Simulation summary

Formula & Symmetry & Case & Functional & Remark & Result \\
\hline
WRh3 & P63/mmc & substitutional ruthenium impurity at the tungsten site, 1 of 6 replaced & r2SCAN & - & lattice constant a 5.458 Å; lattice constant c 4.338 Å; mean distance from the doped site to its 12 nearest neighbours 2.703 Å; change in volume per atom -0.333 % \\
GdAgSi & P-62m & - & MACE-MPA-0 (machine-learned potential) & - & formation energy -0.58 eV/atom \\
ordered In0.2Ga0.4Al0.4Sb & Cm & substitutional lead impurity at the gallium site (site 1 of 2), 1 of 6 replaced & rev-vdW-DF2 & doubtful & substitution energy 0.82 eV \\
MgGa2Te4 (101) & I-42m & 21.4 Å thin film & r2SCAN & - & electron affinity 4.41 eV \\
ordered Mo0.125W0.875N & Imm2 & - & HSE06 & doubtful: it includes the strain energy of another functional's geometry & energy of mixing from MoN and WN in the P63/mmc structure 8.398 meV/atom \\
magnesium tetraboride (MgB4) & Pnma & (001) surface plane, 3.7 Å thin film & PBEsol & - & work function 4.05 eV \\
LiY3 & P63/mmc & - & PBEsol & - & formation energy 0.19 eV/atom \\
LaMn4Al8 & I4/mmm & neutral lanthanum self-interstitial, 26-atom supercell, elemental reference states & PBEsol & not the ground state & formation energy 5.71 eV \\